DFT results

With harmonic transition-state theory on optB88-vdW//rev-vdW-DF2, we obtain for the reaction tmm* + O* → CH2C(CH)CH2* + OH* on Ru(0001) (tmm: trimethylenemethane) (remark: the same calculation in rev-vdW-DF2 missed its lab check on barriers) a base-10 logarithm of the per-site forward rate constant in s⁻¹ at 200 °C and unit coverages of -6.5, a base-10 logarithm of the per-site forward rate constant in s⁻¹ at 300 °C and unit coverages of -3.0, a base-10 logarithm of the per-site forward rate constant in s⁻¹ at 400 °C and unit coverages of -0.6 and a log10 k_b (s⁻¹ per site, unit coverages) at 300 °C of 5.1. Calculations on *COOH → *CO₂ + *H over Mo(111) with harmonic transition-state theory on r2SCAN+rVV10//rev-vdW-DF2 (remark: the same calculation in rev-vdW-DF2 missed its lab check on barriers) yield a lg(k_fwd/s⁻¹) at 200 °C of 9.1, a lg(k_fwd/s⁻¹) at 300 °C of 9.8, a lg(k_fwd/s⁻¹) at 400 °C of 10.2 and a log10 k_b (s⁻¹ per site, unit coverages) at 300 °C of -1.1. Calculations on cyclo[CH₂CH₂CHCHCH](ad) → HCp(ad) + H(ad) on TaSi₂(10-12) (Si-terminated) with harmonic transition-state theory on r2SCAN+rVV10//rev-vdW-DF2 (remark: the same calculation in rev-vdW-DF2 missed its lab check on barriers) yield a lg(k_fwd/s⁻¹) at 200 °C of 2.6, a lg(k_fwd/s⁻¹) at 300 °C of 4.6, a lg(k_fwd/s⁻¹) at 400 °C of 6.0 and a log10 k_b (s⁻¹ per site, unit coverages) at 300 °C of 5.6. Calculations on *CH₃C(O)CC(CH₂)O → *CH₃C(O)CC(CH)O + *H over Ir(211) with harmonic transition-state theory on optB88-vdW//rev-vdW-DF2 (remark: the same calculation in rev-vdW-DF2 missed its lab check on barriers) yield a lg(k_fwd/s⁻¹) at 200 °C of 5.9, a lg(k_fwd/s⁻¹) at 300 °C of 7.1, a lg(k_fwd/s⁻¹) at 400 °C of 8.0 and a log10 k_b (s⁻¹ per site, unit coverages) at 300 °C of 4.9. Calculations on the reaction SiI3OC(CH3)(CHC(CH3)(O))* → acac* + SiI3* on Ni/Si-terminated NiSi(111) (acac: acetylacetonate) with harmonic transition-state theory on rev-vdW-DF2 (remark: this method missed its lab check on barriers; a lower, chelated state may have been missed; only an estimate, as no saddle converged) yield a lg(k_fwd/s⁻¹) at 200 °C of 7.7, a lg(k_fwd/s⁻¹) at 300 °C of 8.6 and a lg(k_fwd/s⁻¹) at 400 °C of 9.3. Calculations on the reaction Al(dmap)Cl2* → AlCl2* + dmap* on Al-terminated θ-CuAl2(001) (dmap: 1-dimethylamino-2-propoxide) with harmonic transition-state theory on r2SCAN+rVV10//rev-vdW-DF2 (remark: the same calculation in rev-vdW-DF2 missed its lab check on barriers) yield a lg(k_fwd/s⁻¹) at 200 °C of -5.5, a lg(k_fwd/s⁻¹) at 300 °C of -2.1, a lg(k_fwd/s⁻¹) at 400 °C of 0.3, a log10 k_b (s⁻¹ per site, unit coverages) at 300 °C of -1.1 and a log10 of the reaction probability per incident gas molecule at 300 °C of -4.1. With harmonic transition-state theory on optB88-vdW//rev-vdW-DF2, we obtain for the reaction Rh(Me-amd)(CO)2* + O* → Rh(CH3NC(CH3)NCH2)(CO)2* + OH* on Rh(111) (Me-amd: N,N'-dimethylacetamidinate) (remark: the same calculation in rev-vdW-DF2 missed its lab check on barriers) a base-10 logarithm of the per-site forward rate constant in s⁻¹ at 200 °C and unit coverages of 0.4, a base-10 logarithm of the per-site forward rate constant in s⁻¹ at 300 °C and unit coverages of 2.5 and a base-10 logarithm of the per-site forward rate constant in s⁻¹ at 400 °C and unit coverages of 4.0. With harmonic transition-state theory on RPBE//rev-vdW-DF2, we obtain for the reaction RuO(OH)* + H* → RuO* + H₂O* on Ru/Si-terminated CsCl-type RuSi(110) (remark: the saddle is only one stage's, and another may be higher; the barrier may be too low, as DFT didn't follow the whole path; DFT didn't follow the whole path) a base-10 logarithm of the per-site forward rate constant in s⁻¹ at 200 °C and unit coverages of 0.0, a base-10 logarithm of the per-site forward rate constant in s⁻¹ at 300 °C and unit coverages of 2.5, a base-10 logarithm of the per-site forward rate constant in s⁻¹ at 400 °C and unit coverages of 4.2 and a log10 k_b (s⁻¹ per site, unit coverages) at 300 °C of 2.8.